Calculated properties

YPtAg (space group P-1) was studied in DFT-r2SCAN, where its electric field gradient Vzz at Y equals -2.93 ×10²¹ V/m², its (Vxx − Vyy)/Vzz at the Y site equals 0.98, its electric field gradient Vzz at Ag equals -3.33 ×10²¹ V/m² and its (Vxx − Vyy)/Vzz at the Ag site equals 0.74.

RhS6V2 (space group C2/m) was studied in r2SCAN+rVV10, where its ρλ product along the least favorable axis equals 131 ×10⁻¹⁶ Ω m².

Within DFT-r2SCAN, Ca2Ni3RhGe4 (space group P-4m2) is found to have an imaginary part of the interband dielectric function at 0.5 eV of 56, an imaginary part of the interband dielectric function at 0.75 eV of 57, an imaginary part of the interband dielectric function at 1 eV of 46, an imaginary part of the interband dielectric function at 1.25 eV of 33, an imaginary part of the interband dielectric function at 1.5 eV of 25 and an imaginary part of the interband dielectric function at 2 eV of 13.

Within r2SCAN+rVV10, ordered Na1.5Li0.5HfTe3 (space group C2/m) is found to have a formation energy per atom of -1.1 eV atom⁻¹.